Calculated properties

According to r2SCAN+rVV10 on r2SCAN geometries, one impact of a neutral 15 eV Ar atom on Br-terminated Si(100)-(2×1) (one Br per dimer atom) (incident along the normal, aimed at a point 0.1 Å from the middle of the widest gap between the top atoms, on a line that passes 1.90 Å from Si 1.2 Å below the top and 0.15 Å from Si 2.5 Å below the top, slab at 0 K, at the moment of the greatest force on the projectile) (remark: not checked against measurements; one trajectory, not a mean) has a potential energy (relative to the slab at rest and the projectile far away) of 8.92 eV.
At the r2SCAN+rVV10 on r2SCAN geometries level, one impact of a neutral 15 eV He atom on bare W(100) slab (incident along the normal, on a line that passes 0.42 Å from W at the top and 1.76 Å from W 1.5 Å below the top, slab at 0 K, at the moment of the greatest force on the projectile) (remark: not checked against measurements; one trajectory, not a mean) shows a potential energy (relative to the slab at rest and the projectile far away) of 13.12 eV.
At the PBEsol on r2SCAN geometries level, one impact of a neutral 6.8 eV Xe atom on bare Pt(111) (incident at 30° from the normal, on a line that passes 0.53 Å from Pt at the top and 0.58 Å from Pt 2.3 Å below the top, slab at 0 K, at the moment of the greatest force on the projectile) (remark: not checked against measurements; one trajectory, not a mean) shows a potential energy (relative to the slab at rest and the projectile far away) of 3.65 eV.